Simulation summary

| formula | space group | case | theory | remark | result | experiment |
|---|---|---|---|---|---|---|
| FeCoNi | P3m1 | neutral Co-on-Fe antisite, 27-atom cell, from the pure elements | r²SCAN | doubtful: it includes the strain energy of another functional's geometry | defect formation enthalpy ΔHf -0.1 eV | - |
| ordered Ta0.5Nb0.5N | No. 36 | Hf incorporated on the Ta sublattice (Hf_Ta), site fraction 1/8 | r²SCAN+D3(BJ)+SOC | doubtful: it includes the strain energy of another functional's geometry | ΔE_sub -0.2 eV | - |
| AlN | - | neutral Al vacancy (V_Al), simulation box of 36 atoms | HSE06@PBE | - | calculated maximum gap around the Fermi energy 3.209 eV; calculated energy of the lowest unoccupied state relative to the highest occupied state 0.857 eV; total spin moment ms of the cell 3 μ_B; largest single-site spin moment (m_max) 0.221 μ_B | undoped AlN (wurtzite, P63mc): band gap = 6.23 eV (direct) |
| NiSi | No. 59 | - | r²SCAN | doubtful: it includes the strain energy of another functional's geometry | ΔEf -0.4 eV per atom | NiSi (Pnma): formation enthalpy = -85.3 kJ/mol (298 K) |
| Sn2S2SeTe | No. 1 | neutral Te vacancy (V_Te) (site 1 of 2), simulation box of 24 atoms | rVV10 | - | average DOS within approximately ±0.4 eV of the Fermi level 0.273 states/eV per atom | - |
| PdAl2 | Fm-3m | (111) surface, 6.9 Å film | LDA (VWN) | - | average DOS within approximately ±0.2 eV of the Fermi level 0.458 states/eV per atom | - |
| ordered Hf0.5Ti0.5Si2(001) surface | No. 12 | slab thickness = 6.4 Å | r²SCAN | doubtful: it includes the strain energy of another functional's geometry | surface energy σ 1.6 J m⁻² | - |
| TiSn2S3Se3 | No. 146 | - | SevenNet-0+D3(BJ) (machine-learned potential) | - | lowest Γ-point phonon frequency excluding acoustic modes (imaginary reported as negative) 43.28 cm^-1 | - |
| TaVP2 | No. 44 | - | r²SCAN | - | calculated VBM–CBM gap 0.0 eV | - |
| CsRbMnHgF6 | F-43m | - | PBEsol | - | ΔEf -2.4 eV per atom | - |
| PbGeSSe(100) surface | No. 31 | slab thickness = 6.1 Å | HSE06 | - | calculated Eg^dir 1.351 eV | - |
| ordered HfS0.75Se1.25 | No. 8 | nanosheet, layer count 1 | HSE06@PBE | - | calculated Eg^dir 1.513 eV | - |
| LaY | No. 156 | K incorporated on the La sublattice (K_La) (site 1 of 2), 4.17% K-doped | PBE | - | average DOS within approximately ±0.4 eV of the Fermi level 1.566 states/eV per atom | - |
| trigonal Se | No. 152 | neutral vacancy (V_Se), 27 atoms per supercell, pure elements as reference | MACE-MPA-0 (machine-learned potential) | - | defect formation enthalpy ΔHf 0.7 eV | - |
| orthorhombic OsB2 | Pmmn | - | LDA | - | average DOS within approximately ±0.4 eV of the Fermi level 0.224 states/eV per atom | - |
| NbWSe4 | No. 187 | neutral Nb vacancy (V_Nb), 54 atoms per supercell, pure elements as reference | PBE+D3(BJ) | - | defect formation enthalpy ΔHf 4.6 eV | - |